First-principles data

Formula	Symmetry	System	Theory	Nearest-neighbor distance averaged over all atoms [Å]	Mean distance between the iridium site and the 12 closest atoms [Å]
intermetallic Ir$_{3}$Ni	P4/mmm	keeping the Pt$_{3}$Ni lattice	DFT (PBEsol)	2.671	2.712